{"compound": "tetragonal La8PtPd5", "space_group": "I-4, No. 82", "system": "neutral lanthanum-site vacancy (next to 3 Pd), 28-atom supercell, referenced to the pure elements", "method": "r²SCAN+SOC", "remark": "doubtful: it includes the strain energy of another functional's geometry", "ΔEf [eV]": 1.84}
{"compound": "monoclinic Zr6N5", "space_group": "C2/m, No. 12", "system": "(110) face, 9.3 Å thick", "method": "HISS", "density of states within about 0.2 eV of the Fermi energy [states/eV per atom]": 0.354}
{"compound": "triclinic CuAgCdGeSe2Te2", "space_group": "P1, No. 1", "method": "HSE06", "computed energy band gap [eV]": 0.76}
{"compound": "monoclinic Pb4Sn3S5Se2", "space_group": "Cm, No. 8", "method": "PBEsol", "unit-cell edge length a [Å]": 7.210, "b-axis lattice constant [Å]": 4.167, "lattice constant c [Å]": 23.94}
{"compound": "SrGaP", "space_group": "Pnma", "system": "(010) surface, 9.1 Å film", "method": "HISS+SOC", "remark": "doubtful: so small a gap may close between the k-points", "computed energy band gap [eV]": 0.08}
{"compound": "rhombohedral CaZnAsCl", "space_group": "R-3m, No. 166", "system": "2D slab, layer count 1", "method": "LDA", "electron effective mass [mₑ]": 0.10}
{"compound": "tetragonal TiWNiCu", "space_group": "P4mm, No. 99", "system": "zirconium at the titanium position, dopant: Zr, 25%", "method": "PBEsol", "remark": "doubtful", "cell spin magnetic moment [μB]": 0.677, "largest local spin magnetic moment μ_spin [μB]": 0.236}
{"compound": "rhombohedral Ti2AlN", "space_group": "R3m, No. 160", "system": "niobium at the titanium position (site 2 of 2), sublattice concentration 1/14", "method": "HSE06", "density of states within about 0.4 eV of the Fermi energy [states/eV per atom]": 0.315}
{"compound": "hexagonal ZrIrAs", "space_group": "P-62m, No. 189", "method": "PBEsol", "unit-cell edge length a [Å]": 6.559, "lattice constant c [Å]": 3.960, "ρ [g/cm³]": 12.10, "mean NN distance [Å]": 2.575, "shortest nearest-neighbor distance [Å]": 2.492}
{"compound": "orthorhombic BaPdS2", "space_group": "Cmcm, No. 63", "system": "(110) face, 17.0 Å thick", "method": "mTASK", "electron affinity [eV]": 2.19}
{"compound": "cubic Laves phase YbFe2", "space_group": "Fd-3m", "system": "neutral Yb vacancy, 24-atom cell", "method": "r2SCAN", "near-EF spin polarization [%]": -81.68, "cell spin magnetic moment [μB]": 40.04, "largest local spin magnetic moment μ_spin [μB]": 2.716}
{"compound": "Ta3C2", "space_group": "R-3c", "system": "(10-11) surface, 9.0 Å film", "method": "LDA", "remark": "doubtful: it includes the strain energy of another functional's geometry", "surface formation energy [J/m²]": 3.87}
{"compound": "tetragonal La2Y2AlGa3", "space_group": "P-4m2, No. 115", "method": "MGGAC", "density of states within about 0.4 eV of the Fermi energy [states/eV per atom]": 0.387}
{"compound": "tetragonal TiNb4C4", "space_group": "I4/m, No. 87", "system": "(001) face, 8.9 Å thick", "method": "HSE12s", "remark": "doubtful", "density of states within about 0.2 eV of the Fermi energy [states/eV per atom]": 0.264}
{"compound": "Al5InPAs5", "space_group": "R3", "method": "PET-OMAD-S+D3(BJ) (machine-learned potential)", "average volume per atom [Å^3/atom]": 22.6}
{"compound": "monoclinic Au4Cu2Li3", "space_group": "C2/m, No. 12", "method": "PBEsol", "average volume per atom [Å^3/atom]": 14.4}
{"compound": "tetragonal V5RuFe4", "space_group": "P4/mmm, No. 123", "method": "MS-B86bl", "remark": "doubtful", "magnetic moment per atom [μB/atom]": 0.35}
{"compound": "monoclinic K2HTiF7", "space_group": "P21/m, No. 11", "system": "sulfur at the fluorine position (site 2 of 5), sublattice concentration 1/28", "method": "PBEsol", "cell spin magnetic moment [μB]": 1}
{"compound": "orthorhombic BaCaCdAs2", "space_group": "Cmc21, No. 36", "method": "PET-OMat-S (machine-learned potential)", "remark": "without LO-TO splitting", "ω_max(Γ) [1/cm]": 221}
{"compound": "trigonal ZnHfN2", "space_group": "P3m1, No. 156", "system": "phosphorus at the nitrogen position (6-fold site), sublattice concentration 1/18", "method": "PBEsol", "computed widest DOS gap near the Fermi level EF [eV]": 1.738, "computed occupied-unoccupied gap [eV]": 1.738}
{"compound": "trigonal Ta2W3Mo4", "space_group": "P-3m1, No. 164", "system": "iron at the molybdenum position (next to 1 Mo, 3 Ta and 4 W), sublattice concentration 1/16", "method": "PBEsol", "density of states within about 0.4 eV of the Fermi energy [states/eV per atom]": 0.488, "near-EF spin polarization [%]": 9.09, "largest local spin magnetic moment μ_spin [μB]": 1.565}
{"compound": "CaLa2Se4", "space_group": "P2/m", "system": "neutral Ca vacancy, 28-atom cell, from the pure elements", "method": "r²SCAN+D3(BJ)-ATM", "remark": "doubtful: it includes the strain energy of another functional's geometry", "ΔEf [eV]": 6.77}
{"compound": "La2PtPd", "system": "(11-20) thin film, approximately 8 Å thick, {110} in cubic notation, with gadolinium replacing the outermost lanthanum", "method": "PBEsol", "WF [eV]": 3.61}
{"compound": "orthorhombic ScTaCo2Bi2", "space_group": "Pmn21, No. 31", "system": "(100) face, 6.4 Å thick", "method": "r2SCAN", "mean NN distance [Å]": 2.523, "separation of the film's two opposite outermost atomic planes [Å]": 4.850, "shortest nearest-neighbor distance [Å]": 2.346}
{"compound": "monoclinic TaNi5", "space_group": "C2/m, No. 12", "system": "(100) face, 7.6 Å thick", "method": "optB88-vdW", "density of states within about 0.2 eV of the Fermi energy [states/eV per atom]": 1.164}
{"compound": "orthorhombic Sc2TiO5", "space_group": "Cmcm, No. 63", "system": "(001) face, 20.0 Å thick", "method": "r2SCAN", "VBM depth below vacuum [eV]": 7.63}
{"compound": "monoclinic H2Ti6O13", "space_group": "C2/m, No. 12", "method": "PBEsol+DMFT", "maximum dynamically screened moment of a d shell in the paramagnetic state [μB]": 0.057, "maximum instantaneous local moment of a d shell [μB]": 1.180}
{"compound": "PdPtOCl2", "space_group": "C2/c", "method": "PBEsol", "E_f [eV atom⁻¹]": -0.40}
{"compound": "tetragonal Sr2SbBr", "space_group": "I41/amd, No. 141", "system": "(001) face, 10.0 Å thick", "method": "HISS+SOC", "VBM depth below vacuum [eV]": 4.19}
{"compound": "NiTa2Se6", "system": "phosphorus at the selenium position (site 2 of 3) in a sheet, sublattice concentration 1/18", "method": "PBEsol", "remark": "doubtful", "WF [eV]": 5.30}
{"compound": "monoclinic Ga6P3As2Sb", "space_group": "Pm, No. 6", "system": "neutral phosphorus-site vacancy (site 2 of 3), cell size N_atoms = 24", "method": "Hartree-Fock", "computed widest DOS gap near the Fermi level EF [eV]": 0.241, "computed occupied-unoccupied gap [eV]": 0.000}
{"compound": "trigonal Ti2SiF2", "space_group": "P-3m1, No. 164", "method": "HSE06+D3(BJ)", "computed energy band gap [eV]": 0.00}